Crystal & Method & Remark & Free energy of adsorption with harmonic vibrational contributions at 200 °C and 10 Pa [eV] & Free energy of adsorption with harmonic vibrational contributions at 300 °C and 10 Pa [eV] & Free energy of adsorption with harmonic vibrational contributions at 400 °C and 10 Pa [eV] \\
\hline
MoF$_4$ on a tetragonal MoSi$_2$(110) surface terminated by both Mo and Si atoms & RPBE//rev-vdW-DF2 & the same calculation in rev-vdW-DF2 missed its lab check on binding energies & -1.09 & -0.79 & -0.49 \\
MoF$_6$ on Mo(111) & optB88-vdW//rev-vdW-DF2 & the same calculation in rev-vdW-DF2 missed its lab check on binding energies & -2.49 & -2.29 & -2.09 \\